{"formula": "clean Si-Co-Si trilayer-terminated CoSi2(111)", "case": "surface Si atom (bonded to 3 Co and 3 Si, and to C of the adsorbate; level with the adsorbate-free surface's top heavy atom) beside reacted GaEt3 (split into C4H10Ga (on Co and Si) and C2H5 (on Si)), adsorbed at an areal density of 0.91/nm²", "xc": "RPBE ΔSCF on r²SCAN+rVV10 geometries", "remark": "its lab check passed, but had no case like this; other products may be lower", "Si 2p3/2 BE (vs. EF, one-point calibration to experiment) [eV]": 99.02, "silicon 2p3/2 core-electron binding energy shift (ΔCEBE) from the same level in the substrate [eV]": -0.48}
{"formula": "monolayer SnSe (SnS type)", "case": "ε_biaxial = -2%, optimised from a polar initial guess", "xc": "r²SCAN", "remark": "not checked against measurements", "2D membrane stress in the armchair (AC) direction (+ tensile, − compressive) [N/m]": -0.74, "zigzag 2D stress σ_zig (positive = tensile) [N/m]": -1.23}
{"formula": "Si32P4O74 model of phosphosilicate glass with one phosphorus atom per eight silicon atoms", "case": "reaction P=O + NH3 → P(NH2)-OH of one molecule with one P=O bond, at one 1.46 Å bond picked as typical, with the attacked P bonded to O at 1.46, O at 1.55, O at 1.57 and O at 1.58 Å, and the double bond's O to 1 P, at the transition state", "xc": "r²SCAN+rVV10", "remark": "the glass is a bond-switching model", "q_Bader(attacked P) [e]": 3.68, "Bader charge of the double-bond O [e]": -1.41, "q_Bader(N of the molecule) [e]": -1.43, "q_Bader(transferred H) [e]": 0.59}
{"formula": "gaseous VH4", "case": "name: vanadium tetrahydride", "xc": "PBE0-D3(BJ)//ωB97X-D3(BJ)", "remark": "not checked against measurements", "vertical ionisation energy (VIE) [eV]": 9.49, "ionization energy (adiabatic, cation rearranged) [eV]": 6.47, "vertical first electron affinity [eV]": 2.18, "adiabatic electron affinity (AEA) [eV]": 2.50, "first VDE of the corresponding monoanion [eV]": 2.70}
{"formula": "amorphous Ga2O3", "case": "Ga atom (with a share of the trapped electrons; neighbours O at 1.85, 1.93, 2.04 and 2.12 Å; nearest metal Ga at 2.48 Å; 2.69 Å from the defect) at interstitial H (charge -1; as a hydroxyl; nearest metals Ga at 2.4 Å, Ga at 2.7 Å, Ga at 3.6 Å, Ga at 3.7 Å and Ga at 3.7 Å)", "xc": "HSE06 on r²SCAN geometries", "remark": "such values missed their lab check; a learned potential made the glass; metals trap two of the electrons, and in HSE06 such forms are almost never as stable as charge +1", "⁷¹Ga quadrupole coupling constant (C_Q) [MHz]": -16.8, "electric field gradient asymmetry parameter": 0.86}
{"formula": "(100) face of silicon, 2×1 reconstructed and covered with one hydrogen per dimer atom, after gaining 1.7 HF units per square nanometer", "case": "recoil ejection of F from the surface, T = 0 K, cell area A = 1.18 nm², outward recoil ⊥ surface, F bound to 1 surface Si, height −0.13 Å relative to the topmost atom", "xc": "r²SCAN", "remark": "on a coarse k-mesh that may miss the band edges", "calculated pre-recoil slab bandgap [eV]": 1.77}
{"formula": "dried amorphous SiO2, with strained, exposed Si and 1.4 free OH per nm²", "case": "reaction [C6H5N]H* + MoO2Cl2 → [C6H5N]MoO2Cl* + HCl at a full inhibitor layer of aniline (bound by aniline → C6H6N* + H*; 1.4 per nm²), 1.45 nm² cell, gas at 10 Pa", "xc": "transition-state theory on optB88-vdW//r²SCAN+rVV10", "remark": "not checked against measurements; one patch of a glass that a learned potential made; the slab has a lower form; with estimated vibrations", "log10 of the site-normalized net reaction rate in s⁻¹ at 250 °C, with competing channels neglected": -5.4, "log10 of the site-normalized net reaction rate in s⁻¹ at 400 °C, with competing channels neglected": -4.5, "log10 of the site-normalized net reaction rate in s⁻¹ at 550 °C, with competing channels neglected": -3.9}
{"formula": "HgPPd5", "sg": "P4/mmm, no. 123", "case": "after r2SCAN structural relaxation", "xc": "r²SCAN + Boltzmann transport with a constant mean free path", "remark": "not checked against measurements", "orbital MR (B ⊥ I, Bλ = 100 T nm, three-axis average) [%]": 1.4, "orbital MR (B ⊥ I, Bλ = 1000 T nm, three-axis average) [%]": 43, "orbital Δρ/ρ (B ∥ I, three-axis average, Bℓ = 100 T nm) [%]": 0.71, "orbital Δρ/ρ (B ∥ I, three-axis average, Bℓ = 1000 T nm) [%]": 18}